Calculated properties

Within r2SCAN+rVV10 with HSE06 band edges, Fd3̄m Si(110) on an I4̄2d CuGaS₂(110) substrate is found to have a valence offset (film less substrate) of 0.891 eV and a conduction offset (film less substrate) of -0.177 eV.

Within r2SCAN+rVV10, P6/mmm TaB₂(101̄1) grown on P6₃/mmc SrCuAs(0001) (remark: this method failed a lab check: work of separation) is found to have a work of separation of 1.11 J/m².

Within DFT (r2SCAN), Ga₃O₃(PO₄) (R3m, No. 160) is found to have a bulk modulus of 174 GPa.

Within DFT (r2SCAN), WGe₂ in contact with CdS(101̄0) is found to have an interface energy of 1.39 J/m².

Within r2SCAN+rVV10 with HSE06 band edges, Ia-3 La2O3(110) on Pnma Sb2S3(100) is found to have a valence offset (film less substrate) of -1.25 eV and a conduction offset (film less substrate) of 1.88 eV.

NiSb₂O₆ (P4₂/mnm, No. 136) was studied in DFT (r2SCAN), where its volume equals 11 Å³ per atom.

Pm3̄m ScRh₃(100) grown on Fm3̄m ThGe(100) was studied in r2SCAN+rVV10, where its work of separation equals 3.86 J/m², its shortest distance across equals 2.41 Å and its contact potential equals 1.15 eV.

Within r2SCAN+rVV10 with HSE06 band edges, R-3m RbLaS2(10-11) on F-43m GaAs(110) is found to have a valence offset (film less substrate) of -1.69 eV and a conduction offset (film less substrate) of 0.435 eV.

the GaN/In₀.₁₂₅Al₀.₁₂₅Ga₀.₇₅N heterojunction on GaN(101̄0) was studied in HSE06 + SOC (remark: this method failed a lab check: barrier for holes), where its hole barrier from the first layer into the second equals -0.0714 eV.

P-3m1 BaMg2As2(10-11) on P3121 B2O3(01-11) was studied in r2SCAN+rVV10, where its work of separation equals 0.890 J/m², its shortest distance across equals 1.98 Å and its interface dipole equals -1.18 eV.

Fm-3m Co2MnGe(110) on Pnma LaInO3(100) was studied in r2SCAN+rVV10 with HSE06 band edges (remark: this method failed a lab check: a barrier's change between two metals on one substrate), where its electron barrier equals 1.01 eV and its hole barrier equals 3.34 eV.

P42/n Nb3Si(110) on Im-3m W(110) was studied in r2SCAN+rVV10, where its work of separation equals 5.73 J/m², its shortest distance across equals 2.60 Å and its contact potential equals -0.644 eV.

a film of P6₃/mmc Be(0001) on P4/nmm SnO(001) was studied in r2SCAN+rVV10 with HSE06 band edges (remark: this method failed a lab check: a barrier's change between two metals on one substrate), where its electron barrier equals -0.309 eV and its hole barrier equals 0.552 eV.

Within r2SCAN+rVV10 with HSE06 band edges, a film of P6₃/mmc TiSe(101̄0) on P6₃/mmc InSe(0001) (remark: this method failed a lab check: a barrier's change between two metals on one substrate) is found to have an electron barrier of -0.359 eV and a hole barrier of 1.48 eV.

Within r2SCAN+rVV10 with HSE06 band edges, a MoS₂/PtSTe van der Waals heterostructure (remark: this method failed a lab check: barrier for holes) is found to have a hole barrier from the lower sheet into the upper of 1.14 eV.

P42/mnm FeF2(110) on Fm-3m MgO(100) was studied in r2SCAN+rVV10 with HSE06 band edges, where its valence offset (film less substrate) equals 2.05 eV and its conduction offset (film less substrate) equals -0.932 eV.

Within r2SCAN+rVV10, Pt(111) bonded to Nb₂O₅(100) (remark: this method failed a lab check: a work of adhesion's change between two substrates) is found to have a work of separation of 0.870 J/m², a work of adhesion (at most twice the metal's surface energy) of 0.874 J/m² and a contact angle of 126 degrees.

Within r2SCAN+rVV10, Fd3̄m NdMg₂(111) grown on Fd3̄m LaMg₂(111) is found to have a work of separation of 2.04 J/m², a shortest distance across of 3.06 Å and a contact potential of -0.546 eV.

CF on PtTeS was studied in r2SCAN+rVV10, where its binding energy equals 13.5 meV/Å², its spacing equals 3.03 Å and its interface dipole equals -0.0170 eV.

Within r2SCAN+rVV10, I-42d CuAlS2(101) on Amm2 BaTiO3(010) is found to have a work of separation of 1.44 J/m², a shortest distance across of 1.77 Å and an interface dipole of 2.09 eV.

a film of Fm3̄m Al(100) on Cmc2₁ Cs₂S₃(110) was studied in r2SCAN+rVV10 with HSE06 band edges (remark: this method failed a lab check: a barrier's change between two metals on one substrate), where its electron barrier equals 1.87 eV and its hole barrier equals 0.547 eV.

Within a dielectric-dependent hybrid + SOC, the SrZrₓSn₁₋ₓO₃ (x = 0.5)/LaAlₓSc₁₋ₓO₃ (x = 0.5) heterojunction on BaTiO₃(001) (remark: this method failed a lab check: barrier for electrons) is found to have an electron barrier from the first layer into the second of 0.115 eV.

Pnma CaMnO₃(001) on a Fm3̄m HfO₂(110) substrate, coincidence cell 2 was studied in r2SCAN+rVV10 with HSE06 band edges, where its valence offset (film less substrate) equals -1.52 eV and its conduction offset (film less substrate) equals -5.04 eV.

Fm-3m Co2MnSi(110) on Pa-3 CuS2(100) was studied in r2SCAN+rVV10, where its work of separation equals 1.87 J/m², its shortest distance across equals 2.18 Å and its contact potential equals -0.499 eV.